* reaction RhCl3* → RhCl2* + Cl* on Si-terminated MnP-type RhSi(011) (axes b < a < c) precovered with 7.6 Cl per nm², cell cross-section 1.58 nm^2: rev-vdW-DF2 (remark: this method missed its lab check on clean surfaces' barriers; the layer rearranges into a higher form than its reference, and a lower one may exist; an adsorbed state may be short-lived) activation barrier relative to the adsorbed reactant 0.20 eV
* AlF₂I(a) → AlF₂(a) + I(a) on the Al-terminated (101̄1) face of Ni₂Al₃: rev-vdW-DF2 (remark: this method missed its lab check) activation barrier relative to the adsorbed reactant 0.26 eV, apparent activation energy relative to the gas-phase reactant -2.44 eV
* hydrogen loss from adsorbed CH₃CH(CH₃)NCH (CH₃CH(CH₃)NCH* → CH₃C(CH₃)NCH* + H*) on the Ni/Si-terminated NiSi(010) slab with bulk axes b < a < c: RPBE//rev-vdW-DF2 activation barrier relative to the adsorbed reactant 0.83 eV
* reaction Ti(N(CH3)2)3(Cp)* → Ti(CH3NCH2)(N(CH3)2)2(Cp)* + H* on Si-terminated C49-TiSi2(021) (axes a < c < b): r²SCAN+rVV10//rev-vdW-DF2 (remark: the same calculation in rev-vdW-DF2 missed its lab check) activation barrier relative to the adsorbed reactant 0.94 eV, apparent activation energy relative to the gas-phase reactant -0.46 eV
* reaction MoO2(acac)2* → MoO2(CH3C(O)CHC(CH2)O)(acac)* + H* on Mo(321) precovered with 1.2 acac per nm², 1.67 nm² cell, acac: acetylacetonate: RPBE//rev-vdW-DF2 activation barrier relative to the adsorbed reactant 0.20 eV, apparent activation energy relative to the gas-phase reactant -2.03 eV
* SiBr(CH₃)₂* dissociation into SiBrCH₃* and CH₃* on W(110): r²SCAN+rVV10//rev-vdW-DF2 (remark: the same calculation in rev-vdW-DF2 missed its lab check) activation barrier relative to the adsorbed reactant 0.43 eV
* the reaction MoOCl4* → MoCl4* + O* on Si-terminated tetragonal MoSi2(112) precovered with 6.5 CH3 per nm², 1.24 nm² cell: r²SCAN+rVV10//rev-vdW-DF2 (remark: the same calculation in rev-vdW-DF2 missed its lab check on clean surfaces' barriers; the surface itself rearranges; the layer rearranges into a higher form than its reference, and a lower one may exist; an adsorbed state may be short-lived; the layer has a lower arrangement that the search missed; the saddle has no imaginary mode on a rigid slab; may include a further rebuilding of the surface) activation barrier relative to the adsorbed reactant 1.51 eV
* reaction SiH4* → SiH3* + H* on Si-terminated IrSi(011) (axes b < a < c) precovered with 2.5 CH2CHCH2 per nm², cell cross-section 1.57 nm^2: optB88-vdW//rev-vdW-DF2 (remark: the same calculation in rev-vdW-DF2 missed its lab check on clean surfaces' barriers) activation barrier relative to the adsorbed reactant 0.17 eV, reverse barrier referenced to the products adsorbed separately 1.89 eV
* reaction Rh(CH2CHCHCH2)(Cp)* → Rh(CH2CHCHCH)(Cp)* + H* on Rh(100): r²SCAN+rVV10//rev-vdW-DF2 (remark: the same calculation in rev-vdW-DF2 missed its lab check; an adsorbate's ring lies on the surface, and has nearly left its metal; it probably has a faster way to split) activation barrier relative to the adsorbed reactant 0.70 eV
* the reaction Al(hfac)Cl2* → AlCl2* + hfac* on Al/Cu-terminated η2-CuAl(001) (axes b < c < a), hfac: hexafluoroacetylacetonate: r²SCAN+rVV10//rev-vdW-DF2 (remark: the same calculation in rev-vdW-DF2 missed its lab check) activation barrier relative to the adsorbed reactant 1.67 eV, apparent activation energy relative to the gas-phase reactant -1.69 eV
* reaction Ir(C2H4)2(Cp)* → Ir(cyclo[CCHCHCHCH])(C2H4)2* + H* on Ir(111) precovered with 1.9 (Cp) per nm², cell cross-section 1.61 nm^2: rev-vdW-DF2 (remark: this method missed its lab check on clean surfaces' barriers; the layer has a lower arrangement that the search missed; the barrier may be too high, as the path starts above the reactants' lowest state) activation barrier relative to the adsorbed reactant 0.42 eV
* reaction Ru(Me-amd)2(CO)2* → Ru(Me-amd)(CO)2* + Me-amd* on Ru(10-15) precovered with 5.9 Al per nm², 1.69 nm² cell, Me-amd: N,N'-dimethylacetamidinate: r²SCAN+rVV10//rev-vdW-DF2 (remark: the same calculation in rev-vdW-DF2 missed its lab check on clean surfaces' barriers; DFT didn't follow the whole path) activation barrier relative to the adsorbed reactant 0.06 eV, apparent activation energy relative to the gas-phase reactant -4.65 eV
* the reaction Al(C2H5)3* → Al(C2H5)2* + C2H5* on Al/Ni-terminated NiAl(110) precovered with 2.4 dmap per nm², 1.64 nm² cell, dmap: 1-dimethylamino-2-propoxide: RPBE//rev-vdW-DF2 (remark: it may split as it lands; the layer has a lower arrangement that the search missed; the saddle has no imaginary mode on a rigid slab; the reactant is unbound in this method, so this means little) activation barrier relative to the adsorbed reactant 1.44 eV
* the reaction Al(dmap)Cl* → Al(dmap)* + Cl* on Al/Cu-terminated θ-CuAl2(101), dmap: 1-dimethylamino-2-propoxide: r²SCAN+rVV10//rev-vdW-DF2 (remark: the same calculation in rev-vdW-DF2 missed its lab check) activation barrier relative to the adsorbed reactant 0.69 eV
* elementary step SiBrCl₂* → SiCl₂* + Br* on the Si-terminated (210) surface of HfSi (cell with b < c < a): optB88-vdW//rev-vdW-DF2 (remark: the same calculation in rev-vdW-DF2 missed its lab check) activation barrier relative to the adsorbed reactant 0.04 eV
* the reaction Hf(N(CH3)2)3(NH2)* → Hf(HN(CH3)2)(N(CH3)2)2(NH)* on Hf/N-terminated HfN(100): optB88-vdW//rev-vdW-DF2 (remark: the same calculation in rev-vdW-DF2 missed its lab check) activation barrier relative to the adsorbed reactant 1.53 eV